{"formula": "bond-breaking step CH₃CH₂I* → CH₂CH₂I* + hydrogen adatom on iridium (111) with a preadsorbed CH₂CHCH₂ density of 2.9 nm⁻²", "case": "simulation cell of 1.03 nm² in the surface plane", "xc": "harmonic transition-state theory on RPBE//rev-vdW-DF2", "remark": "the layer rearranges into a higher form than its reference, and a lower one may exist; further bonds break past the saddle; the reactant is unbound in this method, so this means little", "log10 k_fwd (s⁻¹) at 200 °C": 5.8, "log10 k_fwd (s⁻¹) at 300 °C": 6.9, "log10 k_fwd (s⁻¹) at 400 °C": 7.7}
{"formula": "a-InGaZnO (In:Ga:Zn = 5:1:6)", "case": "In atom (neighbours O at 2.05, 2.11, 2.12, 2.22 and 2.26 Å; nearest metal Zn at 3.01 Å; 2.66 Å from the defect) at interstitial H (charge +1; as a hydroxyl; nearest metals Ga at 2.6 Å, In at 2.7 Å, In at 2.8 Å, In at 2.9 Å and Zn at 3.3 Å)", "xc": "r2SCAN meta-GGA", "remark": "not checked against measurements; a learned potential made the glass; without the cell's charged background, about 0.2 eV higher per unit of positive charge; with the core hole its sign may differ", "initial-state In 1s core-level binding energy shift relative to the In average in the defect-free film [eV]": 0.49, "change in the atom's initial-state In 1s binding energy on introducing the defect [eV]": 0.43}
{"formula": "a single Au adatom on W(211)", "xc": "transition-state theory on r2SCAN+rVV10 with PBEsol's prefactor", "remark": "this method missed its lab check on barriers; the program warned about an electronic state; the slab's magnetism may be an artefact", "surface-diffusion hop rate per path, lowest-barrier direction, 25 °C [s⁻¹]": 3.7e+06, "surface-diffusion hop rate per path, lowest-barrier direction, 100 °C [s⁻¹]": 4.2e+07, "surface-diffusion hop rate per path, lowest-barrier direction, 250 °C [s⁻¹]": 6.7e+08, "surface-diffusion hop rate per path, lowest-barrier direction, 400 °C [s⁻¹]": 3.1e+09}
{"formula": "SiH₄ adsorbed on a Ru(101̄5) slab already carrying 2.4 Me-amd per nm²", "case": "1.69 nm² cell, Me-amd: N,N'-dimethylacetamidinate", "xc": "rev-vdW-DF2", "remark": "this method missed its lab check on clean surfaces; an adsorbed state may be short-lived; only a state on top of the layer, and a chemisorbed one may have been missed; it may split as it lands", "adsorption energy, with more negative values meaning stronger binding [eV]": -0.34}
{"formula": "cadmium telluride (CdTe)", "case": "substitutional palladium on the cadmium site, M_tot = 2 μ_B at q = 0, M_tot = 1 μ_B at q = -1", "xc": "DD-r2SCAN", "ΔQ (0/-1) [amu^½ Å]": 5.49, "ΔR_max between charge states 0 and -1 [Å]": 0.18}
{"formula": "clean Rh(111)", "case": "band of the Al-C stretch of CH3 bonded to Al (mixed with the rock of CH3 bonded to Al; one mode per cell) at the reacting site after the step AlMe3 → AlMe2* + Me*, lateral cell size 1.0 nm²", "xc": "GGA-PBEsol", "remark": "the product may have lower forms", "mean bond distance of the stretching bonds [Å]": 1.954}
{"formula": "monoclinic zirconia", "sg": "No. 14", "case": "substitutional tantalum on the zirconium site complexed with substitutional nitrogen on the oxygen site, charge +1, spin 1/2, on the O site with 3 Zr at a mean 2.09 Å, about C1 symmetry, nucleus: O with 3 Zr at 2.06 to 2.15 Å, 2.82 Å from the atom with the most spin", "xc": "HSE06 hybrid DFT", "remark": "this charge is never the stable one", "atomic p spin population ρp (PAW sphere) [electrons]": 0.018}
{"formula": "Ag substituting for Cu at the Σ5 (310)[001] symmetric tilt grain boundary in θ-CuAl2", "case": "1.1 solutes per nm² of boundary", "xc": "GGA-PBEsol", "remark": "not checked against measurements; may include another fault beside the boundary", "segregation energy at the most favourable site relative to the corresponding bulk CuAl₂ site, negative if bound [eV]": -0.07}